Computed values

Crystal & Space group & Theory & Heat of formation [eV per atom] \\
\hline
Fe2VSi & Fm-3m & r2SCAN & -0.4 \\
FeGe3Mn4 & P-31m & r2SCAN & -0.2 \\
CoHf3Si3 & C2/m & r2SCAN & -0.9 \\
HfMnFe4 & F-43m & r2SCAN & -0.1 \\
AlCTa2 MAX phase & - & r2SCAN & -0.6 \\
BaO3Pd & Pm-3m & r2SCAN & -1.5 \\
TeZr3 & I-4 & r2SCAN & -0.6 \\
FeB2 (iron diboride) & Pnma & r2SCAN & -0.1 \\